TiSi, (100) film, about 10 Å thick; GGA-PBEsol; density of states within about 0.2 eV of the Fermi level 0.561 states/eV per atom